Simulation summary

At the r²SCAN+rVV10 level, the previously bare (111) facet of bixbyite-phase In2O3 on which O atoms at an areal density of 5.1 nm⁻² have each been replaced with 2 Br (surface unit cell of 1.78 nm²) (remark: a rebuilt layer, which a real surface needn't reach; from a provisional projection) shows a mean Br-In ICOHP for added Br bonded to 1 In of -5.52 eV and a mean BO(Br–In) by ICOBI, added Br bonded to 1 In of 0.90.